## a free-standing (001) film of 3 cation layers cut from monoclinic (P21/c) Hf0.5Zr0.5O2, Hf and Zr in alternate planes, bare
one-shot HSE06 on r2SCAN+rVV10 orbitals and geometries results
remark: not checked against measurements; it may have no barrier to the lower form; only metastable; the k-mesh can miss a band edge
ionisation energy on the higher-vacuum-level side: 8.14 eV
ionization energy of the surface with the lower vacuum level: 7.85 eV
E$_{vac}$ − E$_{CBM}$ at the surface with the higher vacuum level: 2.93 eV
E$_{EA}$ on the low-vacuum-level side of the slab: 2.65 eV
computed E$_g$ (counting any surface states): 5.21 eV

## a free-standing (211) film of 5 cation layers cut from antipolar orthorhombic (Pbca) ZrO2, indexed on a 10.1 × 5.3 × 5.1 Å cell, in-plane lattice relaxed, with areas as cut, bare
one-shot HSE06 on r2SCAN+rVV10 orbitals and geometries results
remark: not checked against measurements; the k-mesh can miss a band edge
ionisation energy (mean of both faces): 7.90 eV
depth of the conduction band minimum below the vacuum level, averaged over both faces: 2.69 eV
computed E$_g$ (counting any surface states): 5.21 eV

## unsupported (001) slab of rutile TiO$_2$ (space group P42/mnm) containing 10 cation layers, 2×2 surface unit cell, area 84 Å², H$_2$O adsorbed on both sides, 4 on each
r2SCAN+rVV10 results
remark: not checked against measurements; sensitive to the arrangement of H; the k-mesh can miss a band edge
ionisation energy (mean of both faces): 6.72 eV
depth of the conduction band minimum below the vacuum level, averaged over both faces: 4.21 eV
computed E$_g$ (counting any surface states): 2.52 eV

## a free-standing (011) film of 8 cation layers cut from polar orthorhombic (Pca21) HfO2, polar axis c, with 4 H2O taken up on each face per 37 Å² cell
r2SCAN+rVV10 results
remark: not checked against measurements; some molecules are loosely bound and turn easily; sensitive to the arrangement of H; the k-mesh can miss a band edge
ionisation potential at the positive polar surface: 4.66 eV
ionisation energy at the polarisation's negative face: 5.98 eV
electron affinity of the positive polar surface: 1.46 eV
electron affinity E$_{vac}$ − E$_C$ on the side with negative bound polarization charge: 2.78 eV
computed E$_g$ (counting any surface states): 3.19 eV